Calculated properties

compound, symmetry, theory, calculated band gap [eV]
SbSe2, Cmcm, hybrid DFT (HSE06), 0.00
SrZnBe₂F₈, C2/m, DFT (r2SCAN), 6.72